| Crystal | Space group | Case | Method | Result |
|---|---|---|---|---|
| monoclinic BaCoTe₂O₈ (100) | #12 | 12.7 Å film | r²SCAN | electron affinity 4.97 eV |
| VTl$_2$AgCl$_6$ | - | (10-10) film, ≈12-Å-thick layer, indices in the ordered crystal's lattice basis | HSE06 | largest atomic spin magnetic moment 1.814 Bohr magnetons |
| ScMo2Al4 | I4/mmm | - | r²SCAN | volume 16.5 Å³ per atom |
| Cu$_7$AgCo$_6$ | Amm2 | cobalt-site aluminum (site 6 of 6), dopant: Al, 16.7% | PBEsol | mean density of states in a window of roughly ±0.4 eV centred on E$_F$ 0.823 states/eV per atom; spin polarization P close to the Fermi level -49.37 %; total magnetization of the cell 6.669 Bohr magnetons; largest atomic spin magnetic moment 1.552 Bohr magnetons |
| LaAsTe | Pnma | - | PBEsol | formation energy per atom -1.32 eV per atom |
| Y4RuCu3 | P4/mmm | (110) surface, 4.8 Å film | HSE06 | mean density of states in a window of roughly ±0.2 eV centred on E$_F$ 0.669 states/eV per atom |
| Ga$_5$InS$_6$ | P3m1 | indium-site aluminum, sublattice concentration 1/4 | rVV10 | substitution energy E$_{sub}$ -1.20 eV |
| EuBaH$_2$Cl$_2$ | Imma | - | PET-OMat-S (machine-learned potential) | polycrystalline shear modulus in the Voigt-Reuss-Hill approximation 19.47 GPa; Hill Young's modulus E$_H$ 49.37 GPa; maximum phonon frequency at Γ (simulation cell) 914.4 1/cm; EuHCl–BaHCl mixing energy (P4/nmm endmembers as reference) 24.66 meV atom⁻¹; Hill-averaged Poisson ratio 0.268; polycrystalline P-wave velocity 3.631 km s⁻¹ |